Computed values

PBEsol gives LaPdAs [I41md] an average volume per atom of 22.0 Å^3/atom.

PET-OMat-S (machine-learned potential) predicts that Pt5Au [#189] has an average volume per atom of 16.0 Å^3/atom.

PET-OMat-S (machine-learned potential) gives HfRu2Si2 [#139] an average volume per atom of 15.5 Å^3/atom.

LDA predicts that Au2Bi2O2SSe [P4mm] has an average volume per atom of 17.8 Å^3/atom.

PBEsol predicts that CsBiIn2Br6 [#146] has an average volume per atom of 40.1 Å^3/atom.

r2SCAN gives LaPtIn3 [I4mm] (+1% biaxial strain in the (001) plane) an average volume per atom of 24.9 Å^3/atom.

EAM (force field) predicts that CuAl7 [#123] has an average volume per atom of 16.1 Å^3/atom.

PBEsol predicts that VMo2N3 [#155] has an average volume per atom of 9.4 Å^3/atom.

MACE-MPA-0 (machine-learned potential) predicts that HfVSi [P4/nmm] has an average volume per atom of 15.9 Å^3/atom.

SOGGA gives Pb3SSe2 [C2/m] an average volume per atom of 27.1 Å^3/atom.

vdW-DF3-opt1 predicts that YHfSb [#129] has an average volume per atom of 24.4 Å^3/atom.

HSE06 gives LiAgF2 [#166] an average volume per atom of 12.3 Å^3/atom.